Computed values

Compound, Symmetry, System, Functional, Remark, Result, experimental value
YAuBi2, P4/nmm, -, r²SCAN+rVV10, -, electric field gradient V_zz at Au -4.19 ×10²¹ V/m²; Au-site field-gradient asymmetry parameter 0.00; magnitude of C_Q(Au) 55.4 MHz; Au NQR frequency ν_NQR (highest line) 27.7 MHz, -
6H-CdI2, P-3m1, holes, HSE06 with spin–orbit coupling, -, thermopower at 600 K for a doping level of 1e+18 cm⁻³ 693 μV/K; thermopower at 600 K for a doping level of 1e+19 cm⁻³ 496 μV/K; thermopower at 600 K for a doping level of 1e+20 cm⁻³ 308 μV/K; thermopower at 600 K for a doping level of 1e+21 cm⁻³ 151 μV/K, -
Na3CoCr3S8, R-3m, -, r²SCAN with spin–orbit coupling, -, magnetocrystalline anisotropy K -0.33 MJ/m³; magnetocrystalline energy -0.19 meV per magnetic atom, -
Zr4IrPd, P4/mcc, -, r²SCAN, -, electric field gradient V_zz at Ir -21.7 ×10²¹ V/m²; Ir-site field-gradient asymmetry parameter 0.00, -
IrMoSe4, P1, -, r²SCAN+rVV10, -, formation energy -0.51 eV atom⁻¹, -
ErRe2, P63/mmc, -, r²SCAN, -, C* 5, -
2D heterostructure BiClTe/WSeTe, -, -, r²SCAN+rVV10 with HSE06 band edges, -, CBO (BiClTe relative to WSeTe) -1.327 eV, -
Sc3MgRu2, P4/mmm, "neutral Sc vacancy, site 2g at 0 0 0.29, Sc-rich", r²SCAN, ends as Mg on Sc's site beside a vacancy of Mg, formation energy E_f 1.97 eV, -
sodium hexatitanate, C2/m, r2SCAN-optimized structure, G0W0 from r²SCAN, -, theoretical minimum direct energy gap 4.72 eV, band gap 3.5 eV (powder)
Y4RhIr3, P4/mmm, -, r²SCAN, "metallic, and in good metals electrons carry most of the heat", "B/G ratio 2.97; v_l 4.22 km s⁻¹; speed of sound (transverse waves) 2.03 km s⁻¹; Debye velocity 2.29 km s⁻¹; characteristic Debye temperature Θ 251 K; κ_L,min 0.63 W/(m K)", -
LaIrSn, Pnma, 193Ir Mössbauer resonance, r²SCAN, -, Ir quadrupole splitting 4.75 mm/s; electric field gradient V_zz at Ir 30.7 ×10²¹ V/m²; Ir-site field-gradient asymmetry parameter 0.16, -
RhIrTaO6, P4_2nm, -, r²SCAN, -, P(E_F) 40 %, -